{"formula": "cubic EuSn₃", "sg": "#221", "case": "(1 0 0)-oriented surface, a half-occupied layer of EuSn termination above 2 Sn", "xc": "r²SCAN", "outward shift δz of outer Eu atoms with respect to mid-slab [Å]": -0.29, "outward shift δz of outer Sn atoms with respect to mid-slab [Å]": -0.37}
{"formula": "rhombohedral In₃CrF₆", "sg": "#148", "case": "(01-12)-oriented surface, In termination above F", "xc": "r²SCAN+U", "outward shift δz of outer In atoms with respect to mid-slab [Å]": -0.35}
{"formula": "RbInP2O7", "sg": "P21/c", "case": "(001) surface, ending in half a plane of O over O", "xc": "r²SCAN", "outward shift δz of outer O atoms with respect to mid-slab [Å]": 0.06}
{"formula": "NASICON-type MnTi₄(PO₄)₆", "case": "(01-12)-oriented surface, P termination above 2 O", "xc": "r²SCAN+U", "outward shift δz of outer P atoms with respect to mid-slab [Å]": -0.28}
{"formula": "orthorhombic YAlS₃", "sg": "#62", "case": "(1 0 0)-oriented surface, 2 S termination above Y", "xc": "r²SCAN", "outward shift δz of outer S atoms with respect to mid-slab [Å]": -0.10}
{"formula": "tetragonal thulium nickel borocarbide (TmNi₂B₂C)", "sg": "#139", "case": "(1 0 1)-oriented surface, a half-occupied layer of Tm termination above Ni", "xc": "r²SCAN", "outward shift δz of outer Tm atoms with respect to mid-slab [Å]": -0.25}
{"formula": "monoclinic Sr₆Cr₂RuO₁₂", "sg": "#12", "case": "(1 0 0)-oriented surface, a half-occupied layer of O termination above SrO", "xc": "r²SCAN", "outward shift δz of outer O atoms with respect to mid-slab [Å]": -0.22}
{"formula": "orthorhombic La₃Ga₂Sn₃", "sg": "#63", "case": "(1 1 0)-oriented surface, Sn termination above Sn and 2 La", "xc": "r²SCAN", "outward shift δz of outer Sn atoms with respect to mid-slab [Å]": 0.13}
{"formula": "rhombohedral PbPtF₆", "sg": "#166", "case": "(10-10)-oriented surface, F termination above 2 F and PbPt", "xc": "r²SCAN", "outward shift δz of outer F atoms with respect to mid-slab [Å]": -0.04}
{"formula": "Ti3W", "sg": "P21/m", "case": "(20-3) surface, ending in Ti3W over Ti3W", "xc": "r²SCAN", "outward shift δz of outer W atoms with respect to mid-slab [Å]": -0.16}
{"formula": "orthorhombic Cu₂MgSiSe₄", "sg": "#31", "case": "(1 2 0)-oriented surface, CuSe termination above MgSe and Se", "xc": "r²SCAN", "outward shift δz of outer Cu atoms with respect to mid-slab [Å]": -0.60, "outward shift δz of outer Se atoms with respect to mid-slab [Å]": -0.01}
{"formula": "Y2SiO4S", "sg": "Pbcm", "case": "(011) surface, ending in O over S", "xc": "r²SCAN", "outward shift δz of outer O atoms with respect to mid-slab [Å]": 0.02}